{"compound": "the reaction Ni(PF3)4(g) + SiCl4(g) + 2 H2(g) → NiSi(s) + 4 PF3(g) + 4 HCl(g)", "method": "r2SCAN+rVV10//rev-vdW-DF2", "remark": "this method missed its lab check, putting depositions too far uphill", "Gibbs free energy of reaction at 200 °C and 1 bar partial pressure of each gas [eV]": 1.47, "Gibbs free energy of reaction at 300 °C and 1 bar partial pressure of each gas [eV]": 0.82, "Gibbs free energy of reaction at 400 °C and 1 bar partial pressure of each gas [eV]": 0.19}
{"compound": "reaction 1/2 [RhCl(CO)2]2(g) + 1/2 chd(g) → Rh(s) + 1/2 C6H6(g) + 2 CO(g) + HCl(g)", "system": "chd: 1,3-cyclohexadiene", "method": "RPBE//rev-vdW-DF2", "remark": "this method missed its lab check, putting depositions too far uphill", "Gibbs free energy of reaction at 200 °C and 1 bar partial pressure of each gas [eV]": -0.26}